| Formula | Symmetry | System | Theory | Remark | Result |
|---|---|---|---|---|---|
| monoclinic HfO2 | - | Nb on the Hf site (Nb(Hf)), minimum-energy configuration at every charge state | DD-r2SCAN | not checked against measurements | lowest principal value of the defect elastic dipole, q = +1, Fermi energy at the valence-band maximum (expansion positive) -8.8 eV; elastic dipole P_mid (intermediate eigenvalue, positive for outward expansion of the crystal), charge +1, E_F = VBM -4.5 eV; largest principal elastic dipole component, q = +1, Fermi level referenced to and set at the VBM (positive sign for lattice dilation) -3.0 eV |
| wurtzite AlN | - | defect pair of a vacant N site and Ca on the Al site (Va(N)–Ca(Al)), minimum-energy configuration at every charge state | HSE06 hybrid DFT | not checked against measurements | lowest principal value of the defect elastic dipole, q = +1, Fermi energy at the valence-band maximum (expansion positive) 12.7 eV; elastic dipole P_mid (intermediate eigenvalue, positive for outward expansion of the crystal), charge +1, E_F = VBM 15.0 eV; largest principal elastic dipole component, q = +1, Fermi level referenced to and set at the VBM (positive sign for lattice dilation) 16.6 eV |
| rutile SnO2 | P42/mnm | interstitial He, in the lowest form on its migration path | HSE06 hybrid DFT | not checked against measurements | lowest principal value of the force dipole tensor at defect charge q = 0 (positive when it dilates the crystal) 1.0 eV; second-largest principal component of the elastic dipole tensor for charge state 0 (positive if the defect expands the lattice) 1.1 eV; largest eigenvalue of the defect force-dipole tensor at charge 0 (positive when the defect expands the lattice) 6.4 eV |
| diamond-cubic Ge | Fd-3m, cubic | defect pair of substitutional Bi and substitutional As (Bi(Ge)–As(Ge)), minimum-energy configuration at every charge state | HSE06 hybrid DFT | the pair may not be bound | lowest principal value of the defect elastic dipole, q = +2, Fermi energy at the valence-band maximum (expansion positive) 8.9 eV; elastic dipole P_mid (intermediate eigenvalue, positive for outward expansion of the crystal), charge +2, E_F = VBM 9.5 eV; largest principal elastic dipole component, q = +2, Fermi level referenced to and set at the VBM (positive sign for lattice dilation) 9.5 eV |